{"formula": "Li6BeO4", "sg": "C2/c", "case": "(31-2) surface", "xc": "r2SCAN", "ionisation energy [eV]": 4.12}
{"formula": "K4Mg2ZrTiSi4", "sg": "P-42m", "case": "(001) surface", "xc": "r2SCAN", "ionisation energy [eV]": 1.58}